Relaxed structures from a DFT study of randomly placed Zn atoms on Ir sites in Ir (Fm-3m); 12.0 per 100 lattice sites

They can include metastable forms, forms that only their symmetry keeps from distorting, and reference structures, such as a clean host or a free molecule. Many lattices were held, and may come from another functional. Learned potentials proposed many of the starting structures, and made any amorphous part.

A periodic cell (183 Ir and 25 Zn atoms), relaxed in PBEsol with the lattice free:
208
Lattice="3.8295 -9.5692 9.5633 3.8248 -7.6551 -11.4736 13.3917 5.7399 0.0027" pbc="T T T"
Ir 5.723 -7.637 -9.555
Zn 7.636 -5.729 -9.552
Ir 11.471 -5.748 -9.564
Ir 9.513 -3.827 -9.554
Ir 13.431 -3.822 -9.564
Ir 17.208 -3.82 -9.569
Ir 15.3 -1.909 -9.533
Ir 3.818 -7.651 -7.659
Ir 11.479 -7.633 -7.664
Ir 13.394 -5.751 -7.652
Ir 17.208 -5.755 -7.654
Zn 11.489 -3.826 -7.677
Ir 13.385 -1.92 -7.652
Ir 15.293 -0.014 -7.655
Zn 5.736 -9.559 -7.638
Ir 9.557 -9.557 -7.646
Ir 7.677 -7.65 -7.64
Ir 5.737 -5.775 -7.625
Ir 9.585 -5.729 -7.635
Ir 7.667 -3.831 -7.611
Ir 15.303 -3.825 -7.643
Ir 11.491 -9.562 -5.752
Ir 5.728 -3.822 -5.75
Zn 5.735 -11.466 -5.741
Ir 9.559 -11.494 -5.724
Ir 7.686 -9.598 -5.749
Zn 5.724 -7.664 -5.733
Ir 9.553 -7.673 -5.718
Ir 17.229 -7.651 -5.711
Ir 13.397 -7.648 -5.732
Ir 11.483 -5.764 -5.72
Ir 15.321 -5.754 -5.727
Ir 3.815 -5.728 -5.735
Ir 7.657 -5.749 -5.75
Zn 1.922 -3.833 -5.747
Ir 9.58 -3.81 -5.726
Ir 13.394 -3.838 -5.737
Ir 17.181 -3.82 -5.743
Ir 7.646 -1.898 -5.707
Ir 11.477 -1.902 -5.732
Ir 15.319 -1.895 -5.725
Ir 13.382 -0.013 -5.736
Ir 5.731 -1.911 -3.852
Ir 9.582 -13.399 -3.794
Ir 7.654 -11.473 -3.825
Ir 11.491 -11.485 -3.828
Ir 15.315 -11.465 -3.791
Ir 5.748 -9.57 -3.813
Ir 9.566 -9.573 -3.824
Ir 13.39 -9.578 -3.824
Ir 17.23 -9.579 -3.837
Ir 3.819 -7.665 -3.818
Ir 7.659 -7.67 -3.835
Ir 11.487 -7.654 -3.818
Ir 15.301 -7.665 -3.833
Ir 19.14 -7.658 -3.825
Zn 5.733 -5.737 -3.835
Ir 9.551 -5.74 -3.822
Ir 13.387 -5.737 -3.827
Ir 17.22 -5.733 -3.831
Ir 3.806 -3.826 -3.808
Ir 7.655 -3.83 -3.839
Ir 11.468 -3.822 -3.838
Ir 15.304 -3.825 -3.814
Ir 9.54 -1.909 -3.813
Ir 13.378 -1.916 -3.829
Ir 7.638 0.027 -3.817
Ir 11.491 0.003 -3.818
Ir 15.314 0.006 -3.824
Ir 13.413 1.941 -3.82
Ir 9.554 -15.312 -1.92
Ir 7.652 -13.387 -1.912
Ir 11.489 -13.412 -1.926
Zn 15.333 -13.379 -1.888
Ir 5.726 -11.487 -1.93
Ir 9.571 -11.475 -1.92
Ir 13.375 -11.483 -1.916
Ir 17.229 -11.46 -1.921
Zn 7.657 -9.574 -1.899
Ir 11.451 -9.565 -1.919
Zn 19.129 -9.565 -1.9
Ir 15.325 -9.547 -1.925
Ir 5.741 -7.655 -1.917
Ir 13.403 -7.671 -1.908
Ir 17.22 -7.664 -1.919
Ir 9.566 -7.641 -1.913
Ir 7.653 -5.763 -1.92
Zn 15.319 -5.755 -1.915
Ir 3.83 -5.739 -1.906
Ir 11.495 -5.749 -1.911
Ir 1.936 -3.853 -1.919
Zn 5.748 -3.829 -1.93
Zn 9.565 -3.818 -1.912
Ir 13.377 -3.839 -1.906
Ir 17.222 -3.813 -1.916
Ir 3.832 -1.905 -1.902
Zn 7.622 -1.931 -1.907
Ir 11.51 -1.919 -1.91
Ir 15.298 -1.919 -1.903
Ir 5.731 -0.017 -1.922
Zn 9.566 -0.034 -1.916
Ir 13.384 0.003 -1.908
Ir 11.471 1.908 -1.923
Ir 13.372 3.83 -1.904
Ir 7.677 -15.315 0.006
Zn 9.581 -13.404 0.029
Ir 7.652 -11.499 -0.012
Ir 11.504 -11.477 0.003
Zn 15.301 -11.497 -0.01
Ir 5.721 -9.574 0.011
Ir 9.557 -9.59 0.02
Ir 13.383 -9.573 0.019
Ir 17.229 -9.561 0.021
Zn 3.822 -7.657 0.006
Ir 7.645 -7.655 0.003
Ir 11.477 -7.655 0.003
Ir 15.292 -7.692 0.019
Ir 19.143 -7.639 0.008
Ir 5.747 -5.762 -0.017
Ir 13.393 -5.754 0.002
Ir 9.572 -5.741 0.016
Ir 17.212 -5.742 0.002
Ir 3.812 -3.842 0.018
Ir 7.65 -3.833 0.012
Ir 11.506 -3.834 0.02
Ir 15.301 -3.824 0.009
Ir 1.908 -1.911 0.011
Ir 5.743 -1.911 0.014
Zn 9.569 -1.92 -0.001
Ir 13.383 -1.918 0.002
Ir 3.835 -0.009 -0.002
Ir 7.643 0.024 -0.002
Ir 11.489 0.002 0.018
Ir 15.292 0.004 0.003
Ir 5.75 1.925 0.007
Ir 9.58 1.883 -0.015
Ir 13.39 1.907 0.007
Zn 11.47 3.836 0.009
Ir 7.651 -13.404 1.917
Ir 5.751 -11.472 1.911
Ir 9.558 -11.486 1.913
Ir 13.381 -11.48 1.931
Ir 7.664 -9.577 1.914
Ir 11.479 -9.572 1.913
Ir 15.314 -9.581 1.922
Ir 5.743 -7.659 1.91
Ir 9.57 -7.666 1.928
Ir 13.398 -7.665 1.925
Ir 17.223 -7.656 1.902
Ir 11.464 -5.755 1.927
Ir 3.83 -5.744 1.908
Ir 7.65 -5.745 1.902
Ir 15.31 -5.746 1.903
Ir 1.914 -3.82 1.925
Ir 5.754 -3.82 1.887
Ir 9.567 -3.809 1.907
Ir 13.385 -3.841 1.932
Ir 17.207 -3.833 1.922
Ir 3.828 -1.905 1.912
Ir 7.646 -1.9 1.9
Ir 11.489 -1.917 1.926
Ir 15.304 -1.909 1.925
Ir 5.721 0.016 1.912
Ir 9.57 0.015 1.904
Ir 13.399 0.014 1.915
Ir 11.476 1.918 1.906
Ir 7.634 -11.495 3.832
Ir 5.737 -9.589 3.805
Ir 9.566 -9.565 3.825
Zn 13.401 -9.57 3.846
Ir 11.475 -7.672 3.838
Ir 3.834 -7.637 3.819
Ir 7.634 -7.648 3.817
Ir 15.318 -7.645 3.837
Ir 5.76 -5.747 3.825
Ir 9.577 -5.746 3.812
Ir 13.396 -5.748 3.817
Ir 17.211 -5.745 3.836
Ir 3.858 -3.842 3.803
Ir 7.667 -3.847 3.805
Ir 11.477 -3.826 3.816
Ir 15.313 -3.826 3.795
Ir 9.568 -1.915 3.82
Ir 13.402 -1.916 3.836
Ir 11.48 -0.011 3.826
Ir 15.306 0.002 3.816
Ir 7.64 -9.57 5.742
Ir 5.753 -7.658 5.736
Zn 9.549 -7.638 5.727
Ir 3.843 -5.752 5.736
Ir 7.663 -5.728 5.746
Ir 9.578 -3.839 5.735
Zn 13.398 -3.836 5.732
Zn 17.204 -3.825 5.732
Ir 11.479 -1.922 5.732
Ir 15.313 -1.869 5.744
Ir 5.743 -11.471 5.755
Ir 13.379 -7.633 5.753
Ir 15.297 -5.768 5.751
Zn 11.486 -5.73 5.765
Ir 3.832 -7.662 7.647
Ir 11.468 -7.673 7.648
Ir 5.73 -9.576 7.651
Ir 7.654 -7.667 7.664
Ir 9.569 -5.752 7.669
Ir 13.413 -5.746 7.654
Ir 15.298 -3.819 7.655
Ir 3.837 -9.569 9.549

A periodic cell (183 Ir and 25 Zn atoms), relaxed in PBEsol with the lattice free:
208
Lattice="3.8275 -7.6564 -11.4802 -11.4784 3.8224 -7.6483 7.6533 11.4757 -3.8213" pbc="T T T"
Ir -1.916 3.824 -21.043
Ir 0.024 5.702 -21.035
Zn -7.635 -3.835 -19.111
Ir -5.737 -1.903 -19.137
Ir -3.832 -0.018 -19.12
Ir -1.932 1.889 -19.145
Ir -3.826 3.826 -19.138
Ir -0.015 3.837 -19.124
Ir -1.916 5.728 -19.124
Ir 1.921 5.726 -19.134
Ir 0.006 7.647 -19.132
Ir -5.742 -3.831 -17.187
Ir -7.655 -1.909 -17.213
Ir -3.829 -1.917 -17.226
Ir -5.747 -0.005 -17.211
Ir -1.905 -0.004 -17.218
Zn 1.918 0.006 -17.218
Ir -3.801 1.894 -17.194
Zn -0.007 1.905 -17.217
Ir 3.832 1.915 -17.222
Ir -1.922 3.828 -17.223
Ir 1.915 3.81 -17.194
Ir 5.74 3.84 -17.217
Ir -3.847 5.748 -17.212
Ir 0.019 5.712 -17.204
Zn 3.841 5.736 -17.226
Ir -1.9 7.648 -17.238
Ir 1.926 7.624 -17.198
Ir 0.001 9.563 -17.206
Ir -3.814 -3.823 -15.315
Ir -0.006 -3.819 -15.305
Ir -5.739 -1.911 -15.306
Ir -1.908 -1.9 -15.32
Ir 1.922 -1.9 -15.307
Ir -7.664 0.001 -15.309
Ir -3.818 -0.016 -15.3
Ir 0.032 -0.012 -15.276
Ir 3.832 -0.012 -15.297
Ir -5.728 1.901 -15.291
Ir -1.929 1.91 -15.307
Zn 1.912 1.914 -15.272
Ir 5.742 1.908 -15.314
Ir -3.826 3.823 -15.301
Zn -0.016 3.811 -15.292
Ir 3.811 3.816 -15.3
Ir 7.663 3.813 -15.308
Ir -5.734 5.738 -15.289
Ir -1.917 5.746 -15.304
Ir 1.916 5.716 -15.294
Ir 5.728 5.728 -15.287
Ir 0.008 7.623 -15.297
Ir -3.812 7.664 -15.295
Ir 3.824 7.652 -15.284
Ir -1.919 9.548 -15.313
Ir 1.914 9.552 -15.306
Ir -0.015 -5.739 -13.398
Ir 1.892 -3.852 -13.406
Ir -1.921 -3.829 -13.406
Ir -3.812 -1.93 -13.393
Zn 0 -1.935 -13.387
Zn 3.83 -1.926 -13.39
Ir -9.541 -0.003 -13.392
Ir -5.74 -0.015 -13.39
Ir -1.905 -0.01 -13.377
Ir 1.926 -0.01 -13.397
Ir 5.749 -0.001 -13.381
Ir -7.646 1.906 -13.389
Ir -3.816 1.906 -13.384
Ir -0.017 1.903 -13.362
Ir 3.865 1.894 -13.405
Ir 7.637 1.927 -13.386
Ir -5.735 3.823 -13.378
Ir -1.925 3.821 -13.372
Ir 1.924 3.837 -13.38
Ir 5.742 3.804 -13.401
Zn 9.585 3.808 -13.413
Ir -0.011 5.735 -13.362
Ir 3.822 5.728 -13.387
Ir 7.654 5.739 -13.395
Ir -3.828 5.75 -13.405
Ir -5.739 7.67 -13.385
Ir -1.894 7.662 -13.379
Zn 1.921 7.655 -13.364
Ir 5.728 7.651 -13.39
Ir -3.822 9.551 -13.385
Ir -0.001 9.563 -13.39
Ir 3.83 9.559 -13.377
Ir -1.91 11.472 -13.386
Ir 1.906 -5.723 -11.486
Ir -0.014 -3.837 -11.458
Ir 3.82 -3.836 -11.489
Ir -1.922 -1.929 -11.479
Ir 1.933 -1.906 -11.459
Ir 5.753 -1.921 -11.471
Ir -7.663 -0.011 -11.469
Ir -3.821 -0.004 -11.491
Ir 0.011 -0.013 -11.491
Ir 3.832 0.003 -11.483
Ir -9.556 1.92 -11.484
Ir -5.732 1.892 -11.474
Ir -1.901 1.915 -11.486
Zn 1.916 1.915 -11.481
Ir 5.739 1.924 -11.46
Ir -7.648 3.819 -11.478
Ir -3.826 3.824 -11.467
Ir -0.002 3.816 -11.491
Ir 3.828 3.823 -11.487
Ir 7.668 3.844 -11.483
Ir -5.755 5.727 -11.49
Ir -1.902 5.723 -11.483
Ir 1.917 5.71 -11.493
Zn 5.743 5.733 -11.469
Ir 9.537 5.744 -11.474
Ir -3.821 7.636 -11.465
Ir -0.01 7.647 -11.471
Zn 7.656 7.657 -11.467
Ir -5.742 9.579 -11.474
Ir -1.918 9.559 -11.473
Ir 1.921 9.585 -11.474
Ir -3.834 11.476 -11.484
Ir 0.011 11.465 -11.473
Ir -1.912 13.356 -11.473
Ir 3.867 7.653 -11.45
Ir 1.911 -3.818 -9.575
Ir 0.002 -1.879 -9.596
Ir 3.825 -1.913 -9.577
Ir -5.744 -0.019 -9.567
Ir -1.925 -0.029 -9.572
Ir 1.92 0.004 -9.579
Ir 5.756 -0.003 -9.572
Ir -7.646 1.914 -9.563
Zn -3.809 1.904 -9.551
Zn -0.022 1.911 -9.558
Ir 3.817 1.898 -9.561
Ir -9.571 3.824 -9.578
Ir -5.734 3.821 -9.562
Ir 1.927 3.831 -9.579
Ir 5.727 3.827 -9.56
Ir -7.657 5.725 -9.559
Ir -3.815 5.728 -9.564
Zn -0.009 5.712 -9.554
Ir 3.802 5.736 -9.568
Ir 7.653 5.729 -9.562
Ir -5.735 7.642 -9.569
Zn 1.892 7.626 -9.559
Ir 0 9.551 -9.561
Ir 3.817 9.571 -9.55
Ir -1.904 11.471 -9.56
Ir 1.915 11.46 -9.555
Ir 0.013 13.4 -9.559
Ir -1.951 3.828 -9.538
Ir 5.715 7.639 -9.543
Ir -1.905 7.665 -9.546
Ir -3.817 9.571 -9.54
Ir -3.811 -0.023 -7.659
Ir -5.752 1.9 -7.652
Ir 1.939 1.907 -7.652
Zn -7.671 3.822 -7.651
Zn 0.02 3.811 -7.674
Ir 3.81 3.806 -7.665
Ir -5.731 5.746 -7.653
Ir 5.74 5.731 -7.664
Ir -3.819 7.643 -7.663
Ir 3.826 7.658 -7.661
Zn 7.657 7.665 -7.655
Ir -1.911 -1.916 -7.631
Ir 1.926 -1.904 -7.644
Ir 0.005 0.003 -7.633
Zn 3.833 -0.01 -7.649
Ir -1.905 1.922 -7.624
Ir -3.83 3.843 -7.647
Ir -1.909 5.73 -7.632
Ir 1.929 5.718 -7.623
Ir 0.005 7.632 -7.636
Ir -1.925 9.554 -7.632
Ir 1.923 9.572 -7.641
Zn 5.743 9.556 -7.642
Ir -0.009 11.453 -7.636
Ir 3.834 11.481 -7.647
Ir 0.004 -1.902 -5.757
Ir -0.02 1.907 -5.755
Ir 1.922 7.634 -5.759
Ir -1.916 -0.013 -5.729
Ir 1.911 -0.002 -5.737
Zn -3.827 1.919 -5.741
Ir 3.821 1.922 -5.73
Ir -5.748 3.827 -5.744
Ir -1.907 3.842 -5.732
Ir 1.912 3.814 -5.719
Ir -3.845 5.733 -5.733
Ir -0.002 5.717 -5.742
Ir 3.831 5.715 -5.722
Zn 5.721 7.659 -5.749
Ir 3.803 9.578 -5.725
Ir 7.655 9.571 -5.726
Ir 5.744 11.462 -5.717
Ir -0.002 -0.02 -3.82
Ir -5.738 1.905 -3.846
Ir -1.906 1.904 -3.824
Zn 1.896 1.903 -3.832
Ir -0.005 3.821 -3.826
Ir 3.828 3.826 -3.815
Ir 1.935 5.733 -3.821
Ir 3.819 7.658 -3.825
Ir 5.755 9.56 -3.826
Ir 0 1.91 -1.905
Ir 1.917 3.811 -1.911
Ir 3.822 5.728 -1.918

A periodic cell (183 Ir and 25 Zn atoms), relaxed in PBEsol with the lattice free:
208
Lattice="0.0041 11.488 -7.6551 0.0008 -7.6517 -11.472 -15.3168 -0.0032 0.0033" pbc="T T T"
Zn -15.303 1.93 -17.237
Ir -11.5 1.921 -17.211
Ir -7.662 1.918 -17.187
Ir -3.809 1.92 -17.205
Ir -13.38 3.818 -17.217
Ir -9.568 3.822 -17.208
Ir -5.722 3.834 -17.212
Ir -1.916 3.824 -17.204
Ir -15.31 0.005 -15.293
Ir -11.479 0.002 -15.308
Ir -7.667 -0.009 -15.316
Ir -3.836 -0.008 -15.301
Ir -13.375 1.932 -15.285
Ir -9.572 1.93 -15.295
Ir -5.744 1.93 -15.316
Ir -1.922 1.928 -15.291
Ir -15.307 3.835 -15.31
Ir -11.473 3.822 -15.29
Ir -3.831 3.841 -15.309
Ir -7.655 3.851 -15.323
Ir -13.407 5.744 -15.301
Ir -9.578 5.745 -15.297
Ir -5.735 5.74 -15.316
Ir -1.905 5.736 -15.322
Ir -13.383 -3.813 -13.402
Ir -9.589 -3.809 -13.404
Ir -5.734 -3.808 -13.406
Ir -1.919 -3.809 -13.39
Ir -15.298 -1.908 -13.384
Zn -11.487 -1.883 -13.37
Ir -7.672 -1.896 -13.393
Ir -3.819 -1.902 -13.381
Ir -13.4 0.036 -13.394
Ir -9.552 0.017 -13.397
Ir -5.743 0.007 -13.391
Ir -1.923 0.027 -13.404
Ir -11.46 1.897 -13.395
Zn -7.653 1.929 -13.376
Ir -3.838 1.913 -13.391
Ir -0.015 1.922 -13.401
Ir -13.39 3.833 -13.394
Ir -9.585 3.81 -13.366
Ir -5.706 3.834 -13.382
Ir -1.909 3.844 -13.393
Zn -7.664 5.727 -13.391
Ir -3.825 5.743 -13.393
Ir -15.31 5.759 -13.374
Ir -11.474 5.756 -13.413
Ir -5.711 7.642 -13.409
Zn -0.01 -7.646 -11.472
Ir -9.58 -5.753 -11.485
Ir -5.735 -5.752 -11.477
Zn -13.42 -5.734 -11.482
Zn -1.887 -5.726 -11.472
Ir -15.279 -3.818 -11.485
Zn -7.658 -3.833 -11.458
Ir -3.864 -3.832 -11.472
Ir -13.433 -1.926 -11.475
Ir -9.558 -1.903 -11.48
Ir -5.734 -1.904 -11.465
Zn -1.901 -1.923 -11.475
Ir -15.295 0.014 -11.478
Ir -11.49 -0.008 -11.465
Ir -7.66 -0.042 -11.467
Ir -3.846 0.006 -11.472
Ir -13.393 1.907 -11.465
Ir -9.601 1.934 -11.47
Ir -5.725 1.922 -11.476
Ir -1.912 1.899 -11.473
Ir -15.304 3.84 -11.456
Ir -11.497 3.818 -11.473
Ir -7.658 3.825 -11.457
Ir -3.838 3.836 -11.469
Ir -13.387 5.746 -11.463
Ir -5.755 5.748 -11.479
Zn -9.572 5.755 -11.483
Ir -1.917 5.757 -11.481
Ir -3.831 7.649 -11.469
Ir -15.292 7.673 -11.467
Ir -11.515 7.665 -11.464
Ir -7.655 7.67 -11.496
Zn -11.468 -3.82 -11.448
Zn -11.495 -5.749 -9.561
Ir -3.846 -5.737 -9.57
Ir -9.58 -3.837 -9.554
Ir -5.721 -3.827 -9.56
Ir -11.475 -1.923 -9.577
Ir -3.823 -1.919 -9.575
Ir -13.403 -0.006 -9.556
Ir -9.586 -0.022 -9.57
Ir -5.734 -0.006 -9.553
Ir -1.916 0.004 -9.552
Ir -11.478 1.926 -9.553
Zn -7.652 1.896 -9.554
Ir -3.82 1.916 -9.561
Ir 0 1.911 -9.551
Ir -13.404 3.828 -9.572
Ir -9.577 3.812 -9.563
Ir -5.739 3.846 -9.561
Ir -1.912 3.829 -9.575
Ir -15.312 5.747 -9.58
Ir -11.468 5.737 -9.583
Ir -7.648 5.732 -9.576
Ir -3.823 5.735 -9.559
Ir -5.751 7.659 -9.581
Ir -1.92 7.654 -9.563
Ir -11.474 9.566 -9.575
Ir -7.636 9.563 -9.57
Ir -3.835 9.573 -9.573
Ir -15.295 -5.755 -9.515
Ir -7.68 -5.781 -9.549
Ir -13.411 -3.817 -9.549
Ir -1.911 -3.829 -9.543
Ir -15.312 -1.916 -9.547
Ir -7.659 -1.868 -9.545
Ir -9.574 7.644 -9.529
Ir -13.382 7.659 -9.548
Ir -0.012 9.541 -9.546
Zn -7.665 -3.828 -7.654
Ir -3.838 -3.824 -7.654
Ir -0.007 -3.822 -7.656
Ir -5.728 -1.898 -7.666
Ir -1.905 -1.904 -7.662
Zn -5.748 1.923 -7.654
Ir -1.937 1.905 -7.653
Ir -7.659 3.856 -7.652
Ir -9.594 5.737 -7.665
Ir -5.735 5.748 -7.651
Ir -0.012 7.646 -7.653
Ir -11.492 7.656 -7.659
Ir -7.658 7.66 -7.666
Ir -3.81 7.652 -7.651
Ir -13.359 9.576 -7.673
Ir -9.56 9.578 -7.68
Zn -5.735 9.58 -7.655
Ir -1.962 9.584 -7.667
Ir -11.457 -3.814 -7.648
Ir -13.397 -1.913 -7.647
Ir -9.598 -1.907 -7.649
Ir -11.48 0.016 -7.64
Ir -7.657 -0.021 -7.626
Ir -3.836 -0.005 -7.645
Ir -0.002 0.021 -7.626
Ir -13.385 1.921 -7.641
Ir -9.558 1.91 -7.615
Zn -15.31 3.833 -7.634
Ir -11.492 3.835 -7.645
Ir -3.799 3.842 -7.642
Zn -13.404 5.72 -7.64
Ir -1.899 5.745 -7.647
Zn -7.646 -1.922 -5.757
Ir -13.39 -0.007 -5.752
Ir -11.479 1.921 -5.75
Ir -7.63 1.902 -5.773
Ir -13.379 -3.818 -5.74
Ir -9.562 -3.815 -5.73
Ir -1.929 -3.822 -5.746
Ir -11.477 -1.91 -5.744
Ir -3.857 -1.924 -5.734
Ir -0.007 -1.927 -5.732
Ir -9.584 0.017 -5.726
Ir -5.732 -0.006 -5.717
Ir -1.937 -0.009 -5.737
Ir -15.312 1.923 -5.736
Ir -3.824 1.923 -5.727
Ir -13.388 3.81 -5.696
Ir -5.739 3.827 -5.719
Ir -1.927 3.814 -5.726
Ir -9.58 3.858 -5.747
Ir -11.482 5.746 -5.719
Ir -7.639 5.746 -5.744
Ir -3.839 5.756 -5.745
Ir 0.002 5.763 -5.722
Ir -1.919 7.648 -5.725
Ir -13.386 7.655 -5.729
Zn -9.569 7.664 -5.748
Ir -5.757 7.665 -5.738
Ir -13.397 -1.897 -3.809
Zn -9.571 -1.904 -3.814
Ir -5.745 -1.928 -3.805
Ir -1.916 -1.92 -3.82
Zn -15.308 0.001 -3.839
Ir -11.528 -0.014 -3.803
Zn -7.672 0.016 -3.825
Ir -3.84 -0.006 -3.822
Zn -13.389 1.895 -3.815
Zn -9.575 1.891 -3.832
Ir -5.754 1.924 -3.829
Ir -1.906 1.92 -3.798
Ir -11.48 3.841 -3.79
Ir -7.665 3.831 -3.817
Ir -3.829 3.831 -3.821
Ir -0.007 3.827 -3.827
Ir -13.401 5.736 -3.845
Ir -9.574 5.739 -3.831
Ir -5.74 5.739 -3.824
Ir -1.923 5.736 -3.822
Ir -13.416 -0.011 -1.902
Ir -9.563 -0.005 -1.903
Ir -5.744 0.021 -1.927
Ir -1.92 -0.006 -1.937
Ir -11.477 1.944 -1.875
Ir -7.671 1.924 -1.903
Ir -3.827 1.926 -1.913
Ir -0.009 1.899 -1.935
Ir -11.495 -0.013 -0.023
Ir -7.655 0.008 -0.024
Ir -3.796 0 -0.012
